Q: What does DFT-PBEsol give for KBrI6 in R-3m?
A: The hole effective mass m_h* harmonically averaged over directions is 1.610 m₀.